DFT results

compound & space group & method & result \\
\hline
SnTl$_2$ClF$_5$ & I4mm & r2SCAN+rVV10 & Cl quadrupolar coupling constant C$_Q$ (absolute value) 26.4 MHz; position of the highest-frequency peak in the chlorine NQR spectrum 13.2 MHz \\
UMnMgO$_6$ & P4$_2$nm & r2SCAN+U & Mn quadrupolar coupling constant C$_Q$ (absolute value) 15.6 MHz; position of the highest-frequency peak in the manganese NQR spectrum 4.56 MHz \\
IrZn$_2$BiO$_8$ & Cmmm & DFT-r2SCAN & Zn quadrupolar coupling constant C$_Q$ (absolute value) 8.24 MHz; position of the highest-frequency peak in the zinc NQR spectrum 2.18 MHz \\
NiY$_2$RaO$_5$ & Immm & r2SCAN+U & Ni quadrupolar coupling constant C$_Q$ (absolute value) 50.0 MHz; position of the highest-frequency peak in the nickel NQR spectrum 25.0 MHz \\
ordered Sc$_2$CuGa$_{0.5}$Al$_{0.5}$ & R$\bar{3}$m & DFT-r2SCAN & Ga quadrupolar coupling constant C$_Q$ (absolute value) 3.37 MHz; position of the highest-frequency peak in the gallium NQR spectrum 1.68 MHz; electric field gradient V$_{zz}$ at Al -0.28 ×10²¹ V/m²; EFG asymmetry parameter η at the Al site 0.00; Al quadrupolar coupling constant C$_Q$ (absolute value) 0.990 MHz; position of the highest-frequency peak in the aluminum NQR spectrum 0.297 MHz \\
ZnCaKBr$_5$ & C2/c & r2SCAN+rVV10 & Ca quadrupolar coupling constant C$_Q$ (absolute value) 2.56 MHz; position of the highest-frequency peak in the calcium NQR spectrum 0.546 MHz; electric field gradient V$_{zz}$ at Zn -1.18 ×10²¹ V/m²; EFG asymmetry parameter η at the Zn site 0.55; Zn quadrupolar coupling constant C$_Q$ (absolute value) 3.48 MHz; position of the highest-frequency peak in the zinc NQR spectrum 0.991 MHz \\
MgGdCsS$_3$ & Cmcm & r2SCAN+rVV10 & Gd quadrupolar coupling constant C$_Q$ (absolute value) 295 MHz; position of the highest-frequency peak in the gadolinium NQR spectrum 155 MHz; electric field gradient V$_{zz}$ at Mg -1.56 ×10²¹ V/m²; EFG asymmetry parameter η at the Mg site 0.37; Mg quadrupolar coupling constant C$_Q$ (absolute value) 7.50 MHz; position of the highest-frequency peak in the magnesium NQR spectrum 2.19 MHz \\
Cs2Rb2CdAs2 & R-3m & r2SCAN+rVV10 & As quadrupolar coupling constant C$_Q$ (absolute value) 76.7 MHz; position of the highest-frequency peak in the arsenic NQR spectrum 38.3 MHz \\
cubic Ni$_3$B$_7$O$_{13}$Cl boracite & - & r2SCAN+U & Cl quadrupolar coupling constant C$_Q$ (absolute value) 0.040 MHz; position of the highest-frequency peak in the chlorine NQR spectrum 0.020 MHz \\
BaEr2CoO5 (barium erbium cobalt oxide) & Pnma, no. 62 & r2SCAN+U & Co quadrupolar coupling constant C$_Q$ (absolute value) 101 MHz; position of the highest-frequency peak in the cobalt NQR spectrum 21.0 MHz \\
La2AuAl3 & P63/mmc & DFT-r2SCAN & Al quadrupolar coupling constant C$_Q$ (absolute value) 5.53 MHz; position of the highest-frequency peak in the aluminum NQR spectrum 1.64 MHz \\
Ta$_2$RuO$_7$F & Cmmm & DFT-r2SCAN & Ta quadrupolar coupling constant C$_Q$ (absolute value) 3678 MHz; position of the highest-frequency peak in the tantalum NQR spectrum 779 MHz; electric field gradient V$_{zz}$ at F 14.1 ×10²¹ V/m²; EFG asymmetry parameter η at the F site 0.00 \\
Ir$_3$TiLa$_2$Ge$_4$ & P$\bar{4}$m2 & DFT-r2SCAN & Ti quadrupolar coupling constant C$_Q$ (absolute value) 10.8 MHz; position of the highest-frequency peak in the titanium NQR spectrum 2.32 MHz \\
TiBa$_2$Se$_3$S & Immm & r2SCAN+rVV10 & Ti quadrupolar coupling constant C$_Q$ (absolute value) 10.1 MHz; position of the highest-frequency peak in the titanium NQR spectrum 2.16 MHz; electric field gradient V$_{zz}$ at S 2.67 ×10²¹ V/m²; EFG asymmetry parameter η at the S site 0.30; S quadrupolar coupling constant C$_Q$ (absolute value) 4.47 MHz; position of the highest-frequency peak in the sulfur NQR spectrum 2.27 MHz \\
SrLiCsBr$_4$ & P2$_1$/m & r2SCAN+rVV10 & Li quadrupolar coupling constant C$_Q$ (absolute value) 0.028 MHz; position of the highest-frequency peak in the lithium NQR spectrum 0.014 MHz; electric field gradient V$_{zz}$ at Sr 3.88 ×10²¹ V/m²; EFG asymmetry parameter η at the Sr site 0.96; Sr quadrupolar coupling constant C$_Q$ (absolute value) 28.6 MHz; position of the highest-frequency peak in the strontium NQR spectrum 4.39 MHz \\
Ba2CrTiSe6 & P-3m1 & r2SCAN+rVV10 & Cr quadrupolar coupling constant C$_Q$ (absolute value) 3.62 MHz; position of the highest-frequency peak in the chromium NQR spectrum 1.81 MHz; electric field gradient V$_{zz}$ at Ti -2.17 ×10²¹ V/m²; EFG asymmetry parameter η at the Ti site 0.00; Ti quadrupolar coupling constant C$_Q$ (absolute value) 12.9 MHz; position of the highest-frequency peak in the titanium NQR spectrum 2.77 MHz \\